When rhombohedral BiFeO3 [R3c] (+5.4% shear deformation between [1-100] and [11-20]) is calculated with r²SCAN+rVV10, the effective mass of electrons is 4.22 m₀.
When HfSSe [C2/m] (pressure: 1.5 GPa) is calculated with vdW-DF2, the effective mass of electrons is 0.53 m₀.
When CsRbSb2O5 [P1] is calculated with r2SCAN meta-GGA (remark: doubtful), the effective mass of electrons is 1.86 m₀.
When C2Cl3N [P21/c] (pressure: 1.5 GPa) is calculated with rVV10, the effective mass of electrons is 1.18 m₀.
We ran revTPSS on Ca3Al3Si2NbO14 [P321] (remark: doubtful) and found that its effective mass of electrons is 2.55 m₀.
We ran r2SCAN meta-GGA on SrPb4Se4S [Immm] (ε_biax = -3% in the (100) plane) and found that its effective mass of electrons is 0.25 m₀.
When ordered Cs2CaCl2I0.5Br1.5 [Amm2] (uniaxial strain ∥ [010]: +1%) is calculated with r2SCAN meta-GGA, the effective mass of electrons is 0.38 m₀.
When Ag3PTe2S2 [Pc] is calculated with DFT (PBEsol), the effective mass of electrons is 0.18 m₀.